Simulation summary

When PtMo$_{2}$O$_{8}$ (Pnnm) (element: Li) is calculated with the filling of voids (r2SCAN), the moles of Li atoms taken up per mole of host formula units is 2.